r2SCAN predicts that InN (space group F-43m) has a unit cell dimension a of 4.999 Å, a theoretical density of 6.849 g/cc, a nearest-neighbor distance averaged over all atoms of 2.165 Å, a minimum first-shell distance around N of 2.165 Å and a first-shell N bond distance (max.) of 2.165 Å. Experimentally, it has a = 4.98 Å (cubic, 300 K) and a density of 6.97 g/cm³ (cubic, X-ray).
r2SCAN predicts that B2 GaCo (space group Pm3̄m) has a unit cell dimension a of 2.844 Å, a theoretical density of 9.287 g/cc, a nearest-neighbor distance averaged over all atoms of 2.463 Å, a minimum first-shell distance around Ga of 2.463 Å and a first-shell Ga bond distance (max.) of 2.463 Å. Measurements on it find a = 2.86 Å (B2).